Calculated properties

Crystal; Space group; Functional; Result
monoclinic Rb3Ce2PuS6; C2/m, No. 12; r2SCAN+rVV10; formation energy from the elements -2.07 eV atom⁻¹
tetragonal SrPdPtAl2; P4/nmm, No. 129; r²SCAN; "n(Pd 4d) per atom summed over filled states 9.4; occupied Pd 4d band center relative to the Fermi level -3.61 eV; n(Pt 5d) per atom summed over filled states 9.2; occupied Pt 5d band center relative to the Fermi level -3.74 eV; n(Al 3p) per atom summed over filled states 2.2; occupied Al 3p band center relative to the Fermi level -3.03 eV"